{"formula": "AgPd3(0001) slab", "sg": "P6_3/mmc, hexagonal", "case": "slab thickness = 4.6 Å", "xc": "DFT (r2SCAN)", "average nearest-neighbor distance [angstrom]": 2.744, "extent of the slab's atomic coordinates along the surface normal [angstrom]": 2.552, "minimum nearest-neighbour distance [angstrom]": 2.729}
{"formula": "Ni7Ti5", "sg": "P-3m1, trigonal", "xc": "PET-OMat-S (machine-learned potential)", "mean atomic volume [Å^3/atom]": 13.1}
{"formula": "Bi2O7Si2", "sg": "C2/m, monoclinic", "xc": "DFT (PBEsol)", "lowest optical phonon frequency at Γ (imaginary shown as negative) [cm-1]": 58.65}
{"formula": "Ba2HgAsBi", "sg": "Cmc21", "xc": "DFT (PBEsol)", "bulk modulus B [GPa]": 35}
{"formula": "CdPb3S2Se2", "sg": "R-3m, rhombohedral", "xc": "PET-OMat-S (machine-learned potential)", "lowest optical phonon frequency at Γ (imaginary shown as negative) [cm-1]": 29.37}
{"formula": "CoHfInRh", "sg": "I-4m2, tetragonal", "case": "palladium replacing rhodium (PdRh), on 1 of 8 sublattice sites", "xc": "MACE-MPA-0 (machine-learned potential)", "ΔE_sub [eV]": 0.38}
{"formula": "FI2KSn", "sg": "P2_1/m, monoclinic", "case": "bromine replacing iodine (BrI) (5-fold site), on 1 of 12 sublattice sites", "xc": "r²SCAN+D3(BJ)", "ΔE_sub [eV]": -0.40}
{"formula": "Na3NbSe4(001) slab", "sg": "I-43m, cubic", "case": "slab thickness = 18.4 Å", "xc": "hybrid DFT (HSE06)", "calculated minimum vertical band gap [eV]": 2.147}
{"formula": "BGa4NP4", "sg": "Cm, monoclinic", "case": "neutral phosphorus-site vacancy (VP) (site 1 of 4), 30-atom simulation cell", "xc": "DFT-LDA", "remark": "doubtful: the moment doesn't fit the electron count, so bands are partly filled on this k-mesh", "net spin magnetic moment per cell [μ_B]": 0.780, "largest single-site spin moment (m_max) [μ_B]": 0.237}
{"formula": "AlB2N2P(100) slab", "sg": "I-4m2, tetragonal", "case": "slab thickness = 8.9 Å", "xc": "HISS", "calculated minimum vertical band gap [eV]": 2.259}
{"formula": "BiIn4Te2", "sg": "I4_1/amd, tetragonal", "xc": "hybrid DFT (HSE06)", "calculated HOMO-LUMO gap [eV]": 0.000}
{"formula": "BrCl3Mo", "sg": "Immm, orthorhombic", "xc": "PBEsol+DMFT", "maximum long-time d-shell magnetic moment in the paramagnetic phase [μ_B]": 0.646, "largest instantaneous d-shell magnetic moment [μ_B]": 1.788, "mass enhancement m*/m": 1.468}
{"formula": "SrLaIr2Ge4", "sg": "Amm2", "xc": "PET-OMAD-S (machine-learned potential)", "remark": "without LO-TO splitting", "top zone-centre optical mode [cm-1]": 241}
{"formula": "IrTiZn2", "sg": "F-43m, cubic", "xc": "DFT (r2SCAN)", "density of states within about 0.2 eV of the Fermi energy [states/eV per atom]": 0.720, "mean Fermi speed [10⁵ m/s]": 3.410}
{"formula": "NbW3", "sg": "Immm, orthorhombic", "xc": "DFT (r2SCAN)", "ρ [g/cm³]": 16.38, "average nearest-neighbor distance [angstrom]": 2.752, "cell parameter a [angstrom]": 3.194, "b [angstrom]": 4.521, "lattice constant c [angstrom]": 18.10, "mean W–neighbor distance (8 nearest neighbors) [angstrom]": 2.767}
{"formula": "La3N3Ni2P2(100) slab", "sg": "I4/mmm, tetragonal", "case": "slab thickness = 3.8 Å", "xc": "r²SCAN+rVV10", "WF [eV]": 2.56}
{"formula": "Ru2Ti3(110) slab", "sg": "P4/mmm, tetragonal", "case": "slab thickness = 6.5 Å", "xc": "r²SCAN+D3(BJ)-ATM", "remark": "doubtful: it includes the strain energy of another functional's geometry", "surface energy γ [J/m2]": 2.77}
{"formula": "BaNi4O8", "sg": "R-3m, rhombohedral", "case": "manganese replacing nickel (MnNi) (site 1 of 2), on 1 of 8 sublattice sites", "xc": "hybrid DFT (HSE06)", "remark": "doubtful: it includes the strain energy of another functional's geometry", "ΔE_sub [eV]": -4.00}
{"formula": "Ce4Cu4O4Te3S", "sg": "I4mm", "xc": "SevenNet-0 (machine-learned potential)", "transverse acoustic velocity v_T in polycrystalline form [km/s]": 1.887, "Debye temperature derived from elastic moduli [K]": 237.5}
{"formula": "AgAu2", "sg": "Fddd, orthorhombic", "case": "indium replacing silver (InAg), on 1 of 8 sublattice sites", "xc": "PET-OMat-S (machine-learned potential)", "ΔE_sub [eV]": -0.36}
{"formula": "Ge3Mg5O12Zn", "sg": "P1, triclinic", "xc": "DFT (r2SCAN)", "static relative permittivity": 6.1}
{"formula": "MgO6V2Zr", "sg": "R3, rhombohedral", "case": "titanium replacing vanadium (Ti_V) (site 1 of 2), on 1 of 8 sublattice sites", "xc": "DFT (r2SCAN)", "net spin magnetic moment per cell [μ_B]": 15, "largest single-site spin moment (m_max) [μ_B]": 1.918}
{"formula": "Al6CaPd", "sg": "P4/mmm, tetragonal", "xc": "DFT (r2SCAN)", "density of states within about 0.4 eV of the Fermi energy [states/eV per atom]": 0.267}
{"formula": "Mg2Nb2O7", "sg": "P-1, triclinic", "case": "neutral antisite magnesium on the niobium sublattice (MgNb) (6-fold site), 44-atom simulation cell", "xc": "DFT (PBEsol)", "remark": "doubtful", "calculated maximum bandgap in the neighbourhood of the Fermi energy [eV]": 2.616}